Simulation summary

formula  system  theory  remark  ¹⁷O NMR quadrupolar coupling parameter C_Q [MHz]  asymmetry parameter η of the electric field gradient tensor
amorphous InGaZnO4 of low density (5.53 g/cm³)  O atom (bonded to 1 In, 1 Ga and 1 Zn; 2.92 Å from the defect) at an O vacancy holding one H (charge +1; as H on metal; the missing O was bonded to 1 In, 2 Ga and 1 Zn; nearest metals Ga at 1.7 Å, In at 2.5 Å, Ga at 2.6 Å, Zn at 2.7 Å and Ga at 3.4 Å)  r2SCAN  such values missed their lab check; a learned potential made the glass; the sign means little, as η is near 1  4.36  0.98